We ran rev-vdW-DF2 on layer of O adatoms on the Al-terminated (110) surface of Al3Ta (periodic surface cell of 1.4 square nanometres) (remark: not checked against measurements; the surface itself rearranges; at best metastable in rev-vdW-DF2; may be far too high, as forms that rebuild the surface were set aside) and found that its mean formation energy per adsorbate (22.2 per nm², against O2(g)) is -4.15 eV.
When SiCl adlayer/MoSi2(10-11) (hexagonal phase, Si-terminated) (periodic surface cell of 1.07 square nanometres) is calculated with RPBE//rev-vdW-DF2 (remark: not checked against measurements; at best metastable in rev-vdW-DF2), the mean formation energy per adsorbate (11.2 per nm², against SiH4(g), HCl(g) and H2(g)) is -0.13 eV.
When an adlayer of BH on Mo(111) (1.2 nm² cell) is calculated with rev-vdW-DF2, the mean formation energy per adsorbate (20.0 per nm², against BH3(g) and H2(g)) is -1.80 eV and the mean formation energy per adsorbate (22.5 per nm², against BH3(g) and H2(g)) is -1.68 eV.
We ran r2SCAN+rVV10//rev-vdW-DF2 on CsCl-type RuSi(110) slab with Ru/Si termination and an OH adsorbate layer (periodic surface cell of 0.97 square nanometres) (remark: not checked against measurements; at best metastable in rev-vdW-DF2; lies above a mixture of thinner and denser layers in rev-vdW-DF2) and found that its mean formation energy per adsorbate (12.3 per nm², against H2O(g) and H2(g)) is -0.40 eV.
We ran optB88-vdW//rev-vdW-DF2 on NH* on Co(0001) (periodic surface cell of 0.85 square nanometres) (remark: not checked against measurements) and found that its mean formation energy per adsorbate (1.2 per nm², against NH3(g) and H2(g)) is -0.36 eV, its mean formation energy per adsorbate (4.7 per nm², against NH3(g) and H2(g)) is -0.35 eV, its mean formation energy per adsorbate (7.1 per nm², against NH3(g) and H2(g)) is -0.28 eV, its mean formation energy per adsorbate (9.4 per nm², against NH3(g) and H2(g)) is -0.23 eV, its mean formation energy per adsorbate (11.8 per nm², against NH3(g) and H2(g)) is 0.01 eV and its mean formation energy per adsorbate (14.1 per nm², against NH3(g) and H2(g)) is 0.18 eV.
We ran optB88-vdW//rev-vdW-DF2 on F/C54-TiSi2(111) adlayer system with atomic F on the Si termination (periodic surface cell of 1.36 square nanometres) (remark: not checked against measurements; the surface itself rearranges; at best metastable in rev-vdW-DF2; may be far too high, as forms that rebuild the surface were set aside) and found that its mean formation energy per adsorbate (19.8 per nm², against F2(g)) is -3.75 eV.
When an adlayer of atomic Co on Co/Si-terminated CoSi2(110) (1.21 nm² cell) is calculated with optB88-vdW//rev-vdW-DF2 (remark: not checked against measurements; lies above a mixture of thinner and denser layers in rev-vdW-DF2), the mean formation energy per adsorbate (7.4 per nm², against Co(s)) is -0.22 eV and the mean formation energy per adsorbate (12.4 per nm², against Co(s)) is 0.19 eV.
When NH2* on Ni/Si-terminated NiSi(111) (periodic surface cell of 1.16 square nanometres) is calculated with rev-vdW-DF2 (remark: not checked against measurements), the mean formation energy per adsorbate (0.9 per nm², against NH3(g) and H2(g)) is -1.04 eV, the mean formation energy per adsorbate (3.5 per nm², against NH3(g) and H2(g)) is -1.01 eV, the mean formation energy per adsorbate (5.2 per nm², against NH3(g) and H2(g)) is -0.96 eV, the mean formation energy per adsorbate (6.9 per nm², against NH3(g) and H2(g)) is -0.76 eV, the mean formation energy per adsorbate (8.6 per nm², against NH3(g) and H2(g)) is -0.63 eV and the mean formation energy per adsorbate (10.4 per nm², against NH3(g) and H2(g)) is -0.55 eV.
When Si-terminated NiSi2(111) with an adlayer of CH2CHCH2 (periodic surface cell of 1.15 square nanometres) is calculated with r2SCAN+rVV10//rev-vdW-DF2 (remark: not checked against measurements; the surface itself rearranges), the mean formation energy per adsorbate (2.6 per nm², against CH4(g) and H2(g)) is 2.58 eV, the mean formation energy per adsorbate (3.5 per nm², against CH4(g) and H2(g)) is 2.62 eV, the mean formation energy per adsorbate (4.3 per nm², against CH4(g) and H2(g)) is 2.72 eV and the mean formation energy per adsorbate (5.2 per nm², against CH4(g) and H2(g)) is 2.84 eV.
When an adlayer of Cp on Ru(10-11) (1.59 nm² cell) is calculated with RPBE//rev-vdW-DF2 (remark: not checked against measurements), the mean formation energy per adsorbate (0.6 per nm², against CH4(g) and H2(g)) is 5.30 eV, the mean formation energy per adsorbate (1.3 per nm², against CH4(g) and H2(g)) is 5.42 eV, the mean formation energy per adsorbate (1.9 per nm², against CH4(g) and H2(g)) is 5.54 eV, the mean formation energy per adsorbate (2.5 per nm², against CH4(g) and H2(g)) is 5.63 eV, the mean formation energy per adsorbate (3.2 per nm², against CH4(g) and H2(g)) is 5.91 eV and the mean formation energy per adsorbate (3.8 per nm², against CH4(g) and H2(g)) is 6.27 eV.
We ran RPBE//rev-vdW-DF2 on an adlayer of CH2CHCH2 on silicon-terminated RhSi (011) of MnP prototype (lattice constants b < a < c) (periodic surface cell of 1.58 square nanometres) (remark: not checked against measurements) and found that its mean formation energy per adsorbate (0.6 per nm², against CH4(g) and H2(g)) is 3.05 eV, its mean formation energy per adsorbate (1.9 per nm², against CH4(g) and H2(g)) is 3.27 eV, its mean formation energy per adsorbate (2.5 per nm², against CH4(g) and H2(g)) is 3.30 eV, its mean formation energy per adsorbate (3.8 per nm², against CH4(g) and H2(g)) is 3.47 eV, its mean formation energy per adsorbate (4.4 per nm², against CH4(g) and H2(g)) is 3.45 eV and its mean formation energy per adsorbate (5.1 per nm², against CH4(g) and H2(g)) is 3.49 eV.
When cyclopentadienyl on RhAl(110) with mixed Al–Rh termination (periodic surface cell of 1.77 square nanometres) is calculated with optB88-vdW//rev-vdW-DF2 (remark: not checked against measurements), the mean formation energy per adsorbate (4.0 per nm², against CH4(g) and H2(g)) is 5.28 eV.
When Al(CH3)* on Al/Ni-terminated NiAl(110) (periodic surface cell of 0.94 square nanometres) is calculated with rev-vdW-DF2 (remark: not checked against measurements), the mean formation energy per adsorbate (7.5 per nm², against Al(s), CH4(g) and H2(g)) is -0.31 eV, the mean formation energy per adsorbate (8.5 per nm², against Al(s), CH4(g) and H2(g)) is -0.25 eV and the mean formation energy per adsorbate (9.6 per nm², against Al(s), CH4(g) and H2(g)) is -0.01 eV.
We ran optB88-vdW//rev-vdW-DF2 on Si-terminated NbSi2(10-12) with an adlayer of CN (periodic surface cell of 1.53 square nanometres) (remark: not checked against measurements; the surface itself rearranges) and found that its mean formation energy per adsorbate (10.4 per nm², against CH4(g), NH3(g) and H2(g)) is 2.27 eV.
We ran rev-vdW-DF2 on an amidinate adlayer of MeC(NMe)2 on Al3Sc(111) terminated by both Al and Sc (1.16 nm² cell, Me-amd: N,N'-dimethylacetamidinate) (remark: not checked against measurements; the surface itself rearranges; a forced packing, past saturation) and found that its mean formation energy per adsorbate (4.3 per nm², against CH4(g), NH3(g) and H2(g)) is 3.83 eV.
We ran optB88-vdW//rev-vdW-DF2 on an adlayer of CH3C on Cu(111) (0.9 nm² cell) and found that its mean formation energy per adsorbate (1.1 per nm², against CH4(g) and H2(g)) is 2.85 eV, its mean formation energy per adsorbate (2.2 per nm², against CH4(g) and H2(g)) is 2.82 eV, its mean formation energy per adsorbate (3.3 per nm², against CH4(g) and H2(g)) is 2.81 eV, its mean formation energy per adsorbate (4.4 per nm², against CH4(g) and H2(g)) is 2.78 eV, its mean formation energy per adsorbate (5.5 per nm², against CH4(g) and H2(g)) is 2.85 eV and its mean formation energy per adsorbate (6.7 per nm², against CH4(g) and H2(g)) is 2.91 eV.
We ran rev-vdW-DF2 on a MeCp adlayer on the Ir(111) surface (periodic surface cell of 1.03 square nanometres) (remark: not checked against measurements) and found that its mean formation energy per adsorbate (1.0 per nm², against CH4(g) and H2(g)) is 4.09 eV, its mean formation energy per adsorbate (1.9 per nm², against CH4(g) and H2(g)) is 4.26 eV and its mean formation energy per adsorbate (2.9 per nm², against CH4(g) and H2(g)) is 4.58 eV.
When an adlayer of atomic Si on Si-terminated PtSi(011) (axes b < a < c) (periodic surface cell of 1.58 square nanometres) is calculated with optB88-vdW//rev-vdW-DF2 (remark: not checked against measurements; at best metastable in rev-vdW-DF2; lies above a mixture of thinner and denser layers in rev-vdW-DF2), the mean formation energy per adsorbate (15.2 per nm², against SiH4(g) and H2(g)) is 0.03 eV.
We ran RPBE//rev-vdW-DF2 on Si-terminated Mo5Si3(110) with an adlayer of SiH (periodic surface cell of 1.01 square nanometres) (remark: not checked against measurements; at best metastable in rev-vdW-DF2; lies above a mixture of thinner and denser layers in rev-vdW-DF2) and found that its mean formation energy per adsorbate (14.9 per nm², against SiH4(g) and H2(g)) is 0.44 eV.
We ran RPBE//rev-vdW-DF2 on NH* on Si/Ti-terminated Ti5Si3(0001) (periodic surface cell of 1.44 square nanometres) (remark: not checked against measurements; its magnetic state may differ from rev-vdW-DF2's) and found that its mean formation energy per adsorbate (2.1 per nm², against NH3(g) and H2(g)) is -1.30 eV, its mean formation energy per adsorbate (4.2 per nm², against NH3(g) and H2(g)) is -0.76 eV, its mean formation energy per adsorbate (6.3 per nm², against NH3(g) and H2(g)) is -0.50 eV, its mean formation energy per adsorbate (8.3 per nm², against NH3(g) and H2(g)) is -0.37 eV and its mean formation energy per adsorbate (10.4 per nm², against NH3(g) and H2(g)) is -0.19 eV.
When HCOO* on Rh(111) (periodic surface cell of 1.01 square nanometres) is calculated with optB88-vdW//rev-vdW-DF2 (remark: at best metastable in rev-vdW-DF2; a forced packing, past saturation), the mean formation energy per adsorbate (10.9 per nm², against H2O(g), CH4(g) and H2(g)) is 2.06 eV and the mean formation energy per adsorbate (11.9 per nm², against H2O(g), CH4(g) and H2(g)) is 2.46 eV.
We ran optB88-vdW//rev-vdW-DF2 on an adlayer of atomic Ni on Ni-terminated δ-Ni2Si(100) (axes b < a < c) (periodic surface cell of 1.05 square nanometres) (remark: not checked against measurements; the program warned about an electronic state) and found that its mean formation energy per adsorbate (3.8 per nm², against Ni(s)) is 0.05 eV.
When an adlayer of NH2 on Si-terminated Mo3Si(110) (1.35 nm² cell) is calculated with RPBE//rev-vdW-DF2 (remark: not checked against measurements), the mean formation energy per adsorbate (0.7 per nm², against NH3(g) and H2(g)) is -0.39 eV, the mean formation energy per adsorbate (3.0 per nm², against NH3(g) and H2(g)) is -0.37 eV, the mean formation energy per adsorbate (4.4 per nm², against NH3(g) and H2(g)) is -0.29 eV, the mean formation energy per adsorbate (5.9 per nm², against NH3(g) and H2(g)) is -0.24 eV, the mean formation energy per adsorbate (8.9 per nm², against NH3(g) and H2(g)) is -0.08 eV and the mean formation energy per adsorbate (10.3 per nm², against NH3(g) and H2(g)) is 0.06 eV.
When adsorbed layer of Al atoms on Pt(111) (periodic surface cell of 1.29 square nanometres) is calculated with rev-vdW-DF2 (remark: not checked against measurements), the mean formation energy per adsorbate (0.8 per nm², against Al(s)) is -1.63 eV, the mean formation energy per adsorbate (2.3 per nm², against Al(s)) is -1.51 eV, the mean formation energy per adsorbate (4.7 per nm², against Al(s)) is -1.53 eV, the mean formation energy per adsorbate (7.0 per nm², against Al(s)) is -1.35 eV, the mean formation energy per adsorbate (9.3 per nm², against Al(s)) is -1.29 eV and the mean formation energy per adsorbate (11.7 per nm², against Al(s)) is -1.17 eV.
We ran r2SCAN+rVV10//rev-vdW-DF2 on an adlayer of atomic O on Si-terminated TiSi(210) (axes b < c < a) (0.97 nm² cell) (remark: not checked against measurements; the surface itself rearranges; at best metastable in rev-vdW-DF2; may be far too high, as forms that rebuild the surface were set aside) and found that its mean formation energy per adsorbate (19.5 per nm², against O2(g)) is -3.89 eV.
When N(CH3)2* on Hf/N-terminated HfN(100) (periodic surface cell of 1.03 square nanometres) is calculated with rev-vdW-DF2 (remark: not checked against measurements; a forced packing, past saturation; the program warned about an electronic state), the mean formation energy per adsorbate (6.8 per nm², against CH4(g), NH3(g) and H2(g)) is 1.44 eV and the mean formation energy per adsorbate (7.8 per nm², against CH4(g), NH3(g) and H2(g)) is 2.21 eV.